DFT results

We ran r²SCAN+rVV10 on acetone adsorbed on bare Ru(0001) (non-dissociative adsorption, θ = 0.99 nm⁻²) and found that its Bader net charge on the adsorbed molecule or its fragments is -0.54 e and its Δφ upon adsorption is -0.79 eV.
When COH on Mo(110) is calculated with rev-vdW-DF2, the net adsorbate charge (Bader partitioning of the electron density) is -0.82 e, the ΔΦ upon adsorption (1 adsorbate per 1.12 nm²) is -0.10 eV and the ω_max of the adsorbate (harmonic) is 3542 cm^-1.